Calculated properties

When the C–O cleavage step CO(ad) → C(ad) + O(ad) on Mo(110) initially covered with 10.7 × 10¹⁴ O atoms per cm² (cell cross-section 1.12 nm^2) is calculated with RPBE//rev-vdW-DF2 (remark: the layer has a lower arrangement that the search missed; the layer rearranges into a higher form than its reference, and a lower one may exist; any barrier to entering the layer is left out), the energy of the transition state relative to the gas-phase reactant is 0.41 eV.

We ran r²SCAN on a C–Ge defect pair (C(O)–Ge(Zr)) in monoclinic zirconium dioxide (P2₁/c) (net charge +2, at the O lattice position having 3 Zr atoms 2.05 to 2.16 Å away) and found that its Bader charge of O (one atom 4.2 Å from the defect's centre) is -1.36 e and its Bader charge of O (one atom 5.3 Å from the defect's centre) is -1.34 e.

When gaseous BMe2(NH2) (name: aminodimethylborane) is calculated with ωB97X-D3(BJ), the B-C distance (center to ligand) is 1.584 Å, the B-N distance is 1.404 Å, the C-B-C angle is 121 degrees and the C-B-N angle is 120 degrees.

When a substitutional Tl dopant (Tl(Si)) in diamond cubic silicon (global-minimum configuration found for each charge state) is calculated with r²SCAN, the relaxation volume (charge 0) is 12.5 Å³, the slope of the formation energy with tensile biaxial strain in the (001) plane (charge 0) is -96 meV/%, the slope of the formation energy with tensile strain under uniaxial stress along [110] (charge 0, minimum over orientations) is -71 meV/% and the slope of the formation energy with tensile strain under uniaxial stress along [110] (charge 0, maximum over orientations) is -19 meV/%.